Calculated properties

Task: estimate the HISS result for the (001) surface plane of pyrite palladium pernitride (t_film = 4.8 Å) (remark: doubtful: it includes the strain energy of another functional's geometry).
Answer: surface energy -1.41 J/m²

Q: What does optB88-vdW give for cubic Ag1 Co4 Hf1 (F-43m)?
A: The density of states within about 0.4 eV of the Fermi level is 1.259 states/eV per atom, the spin polarisation near the Fermi level is -58.57 % and the largest spin moment on one atom is 1.231 μB.

Task: estimate the DFT-r2SCAN result for the (100) surface plane of orthorhombic Ba1 Eu2 Ni1 O5 (Immm) (t_film = 7.5 Å).
Answer: net magnetic moment 1.56 μB per atom

Task: estimate the r²SCAN+rVV10 result for Ga2Al3PAs4 (R3m).
Answer: hole mass (harmonic mean over directions) 0.240 m_e

Q: What does DFT (LDA) give for the (001) surface plane of tetragonal Pb1 Se2 Sn1 (P4/nmm) (t_film = 12.1 Å)?
A: The calculated smallest direct gap is 0.507 eV.

Task: estimate the DFT-PBEsol result for a Li substitutional on Pd in tetragonal Mg1 Pd2 Pt1 (P4/mmm) (on 1 of 16 sublattice sites).
Answer: substitution energy -0.36 eV

Task: estimate the DFT-r2SCAN result for the (10-10) surface of Ca3PdGa3Ge2 (P-62m) (6.0 Å film).
Answer: density of states within about 0.2 eV of the Fermi level 0.811 states/eV per atom

Task: estimate the DFT-PBEsol result for rhombohedral Ni4 Pd3 (R3m).
Answer: density of states within about 0.2 eV of the Fermi level 1.627 states/eV per atom, spin polarisation near the Fermi level -71.35 % and largest spin moment on one atom 0.846 μB